Computed values

When the K_Sn-Hᵢ associate in alpha-SnO (charge 0, C1 but nearly Cs symmetry, local vibrational mode: the 3rd highest of 3, a bend or wag of H across its bond to O) is calculated with RPBE at r2SCAN's lattice (remark: the structure may be metastable in r2SCAN), the harm. freq. is 752 cm-1. We ran DFT-r2SCAN on a Zn atom (with a share of the trapped electrons; neighbours O at 1.93, 2.07 and 2.08 Å; nearest metal Zn at 2.59 Å; 1.62 Å from the defect) at an O vacancy (charge 0; the missing O was bonded to 4 Zn; nearest metals Zn at 1.6 Å, Zn at 1.7 Å, Zn at 1.8 Å, Zn at 1.8 Å and Ga at 3.5 Å) in amorphous indium gallium zinc oxide with an atomic ratio of In:Ga:Zn = 1:1:4 (remark: a learned potential made the glass) and found that its ns(defect) − ns(no defect) within the same atom's sphere is 0.04.